Computed values

Q: What does LAK give for the monoclinic BiSbSeTe₂ (010) surface (Cm) (4.2 Å film)?
A: The ionization energy is 4.93 eV.

Q: What does DFT-r2SCAN give for the orthorhombic ordered Ga₀.₅Al₀.₅N (010) surface (Pmc2₁) (11.0 Å film)?
A: The ionization energy is 5.98 eV.

Task: estimate the DFT-PBEsol result for the rhombohedral In₄AlAs₂Sb₃ (112̄0) surface (R3m) (9.0 Å film).
Answer: ionization energy 4.79 eV

Task: estimate the PBE+rVV10L result for a freestanding sheet of BiSbTe₃.
Answer: ionization energy 5.12 eV